Simulation summary

monoclinic ZrO₂, substitutional chlorine on the oxygen site, charge +2, spin 1/2, on the O site with 3 Zr at a mean 2.09 Å, about C1 symmetry, nucleus: Cl with 2 O at 2.40 to 2.60 Å and 4 Zr at 2.45 to 2.95 Å, part of the defect, 2.4 Å from the atom with the most spin by r²SCAN on HSE06 geometries (remark: this charge is never the stable one) -> quadrupole coupling eQVzz/h of ³⁵Cl -18.6 MHz, net spin on the atom (in its Voronoi cell) 0.167 electrons
α-Al2O3 [R-3c], Cl on O's site next to a vacancy of Al, charge +1, spin 1/2, about C1 symmetry, nucleus: Cl with 1 O at 1.67 Å and 2 Al at 2.55 to 2.57 Å, part of the defect, 2.26 Å from the atom with the most spin by DD-PBE0 on HSE06 geometries (remark: the ground state is unsure) -> quadrupole coupling eQVzz/h of ³⁵Cl -107 MHz, net spin on the atom (in its Voronoi cell) 0.165 electrons
4H-SiC [P6₃mc], defect pair of substitutional chlorine on the carbon site and the carbon vacancy, 4H polytype, charge +2, spin 1/2, on the quasi-cubic site of C and the quasi-cubic site of C, about C1 symmetry, nucleus: Cl with 3 Si at 2.23 to 2.29 Å, part of the defect, 3.59 Å from the atom with the most spin by DD-PBE0 on HSE06 geometries -> quadrupole coupling eQVzz/h of ³⁵Cl 21.5 MHz, net spin on the atom (in its Voronoi cell) -0.003 electrons
diamond cubic Si [Fd-3m], S on Si's site next to interstitial Cl, charge 0, spin 1/2, about Cs symmetry, nucleus: Cl with 1 Si at 2.09 Å, part of the defect, 2.76 Å from the atom with the most spin by PBEsol on HSE06 geometries -> quadrupole coupling eQVzz/h of ³⁵Cl -35.6 MHz, net spin on the atom (in its Voronoi cell) 0.024 electrons
GaAs, substitutional chlorine on the arsenic site, charge +1, spin 1/2, about C3v symmetry, nucleus: Cl with 3 Ga at 2.58 to 2.60 Å, part of the defect, 3.04 Å from the atom with the most spin by r²SCAN on HSE06 geometries (remark: this charge is never the stable one) -> quadrupole coupling eQVzz/h of ³⁵Cl 22.3 MHz, net spin on the atom (in its Voronoi cell) 0.075 electrons